Calculated properties

- Pd5Ni in P4/mmm: PET-OMat-S (machine-learned potential) (remark: without LO-TO splitting) highest phonon wavenumber at q = 0 (without LO–TO splitting) 231 cm-1
- RhZn2Ga in P63/mmc: PET-OMat-S (machine-learned potential) (remark: without LO-TO splitting) highest phonon wavenumber at q = 0 (without LO–TO splitting) 249 cm-1